Calculated properties

SrEu(CO3)2 in Pm, no. 6 / HSE06 hybrid DFT / band gap by HSE06: 3.06 eV
SrCrCl4 in I4/mcm, no. 140 / HSE06 hybrid DFT / band gap by HSE06: 4.04 eV
beta-NiO(OH) in C2/m, no. 12 / HSE06 hybrid DFT / band gap by HSE06: 1.60 eV [expt.: NiO(OH) (phase not stated): optical gap 1.75 eV (approximate, n-type, charged electrode material, optical absorption)]
PbFCl-type EuBrF in P4/nmm, no. 129 / HSE06 hybrid DFT / band gap by HSE06: 3.28 eV
Ba2Sr2Cu2Fe2O9 in P4/mmm, no. 123 / HSE06 hybrid DFT / band gap by HSE06: 1.94 eV
WCl3 in R-3, no. 148 / HSE06 hybrid DFT / band gap by HSE06: 3.29 eV
CsCuNiF6 in Imma, no. 74 / HSE06 hybrid DFT / band gap by HSE06: 0.91 eV
EuMgH4 in Cmc21, no. 36 / HSE06 hybrid DFT / band gap by HSE06: 1.54 eV
Sr2CrRuO6 in R-3 / HSE06 hybrid DFT / band gap by HSE06: 1.95 eV
Rb3FeF5 in P4/mmm, no. 123 / HSE06 hybrid DFT / band gap by HSE06: 3.36 eV
RbCoO2 in Pna21, no. 33 / HSE06 hybrid DFT / band gap by HSE06: 3.15 eV
AgNiF3 in Cmcm / HSE06 hybrid DFT / band gap by HSE06: 3.72 eV